transition-state theory on r2SCAN+rVV10 predicts that one CO2 molecule in vitreous TiSi2O6 (at one cell's bottleneck, in a ring of 1 Ti, 7 Si and 8 O atoms, centred 1.98 Å from the nearest atom of the undisturbed glass, closest contact C to O 2.42 Å) (remark: not checked against measurements; a learned potential made the glass; for the intact gas, which may also react with the glass; uncertain by an order of magnitude or more; a real film may be far more permeable) has a log₁₀ gas permeability in mol·m/(m²·s·Pa), that cell, dilute limit, 200 °C of -27.1, a log₁₀ gas permeability in mol·m/(m²·s·Pa), that cell, dilute limit, 400 °C of -23.8 and a log₁₀ gas permeability in mol·m/(m²·s·Pa), that cell, dilute limit, 900 °C of -20.4.